Computed values

the gas-phase dissociative ionization e⁻ + InCl2(NHtBu) → InCl(NHtBu)⁺ + Cl + 2 e⁻
functional: r2SCAN-D4//ωB97X-D3(BJ)
remark: not checked against measurements
thermodynamic threshold energy at 0 K: 10.77 eV

H⁻ production by DEA to gas-phase CH3CCl3 with CCl3CH2 as the neutral fragment, parent molecule: 1,1,1-trichloroethane
functional: ωB97M-V//ωB97X-D3(BJ)
remark: not checked against measurements
thermodynamic threshold energy at 0 K: 3.62 eV

gas-phase PF3⁺ formation via e⁻ + Fe(PF3)2 → Fe(PF3) + PF3⁺ + 2e⁻
functional: B2GP-PLYP-D3(BJ)//ωB97X-D3(BJ)
remark: not checked against measurements; spin-contaminated; a ground state's spin is unsure
thermodynamic threshold energy at 0 K: 12.25 eV

appearance of F⁺ from gaseous SiHF3 under electron impact (co-products: SiHF2 + 2 e⁻)
functional: ωB97M-V//ωB97X-D3(BJ)
remark: not checked against measurements
thermodynamic threshold energy at 0 K: 24.43 eV